Simulation summary

We ran MACE-MPA-0+D3(BJ) (machine-learned potential) on AgAlS2 [P-4m2] and found that its ΔE_f is -0.79 eV/atom.
We ran DFT (LDA) on Sc5Cr [Cmmm] (remark: not the ground state; doubtful: it includes the strain energy of another functional's geometry) and found that its ΔE_f is 0.23 eV/atom.